## theta-Al2O3 [C2/m], (100) surface, 11.6 Å film
PBE+D4 results
conduction band minimum below the vacuum level: 2.59 eV
lab value: Al2O3 (phase not stated): electron affinity = 1 eV

## cerussite (PbCO3) [Pnma], (010) surface, 10.3 Å film
WC results
conduction band minimum below the vacuum level: 3.33 eV

## ordered In0.5Ga0.5Se [P3m1], 2D form, 2-layer-thick film
PBE+D3 results
remark: doubtful
conduction band minimum below the vacuum level: 4.92 eV

## VGe2Sb [R3m], (11-20) surface, 3.6 Å film
PBEsol results
conduction band minimum below the vacuum level: 4.49 eV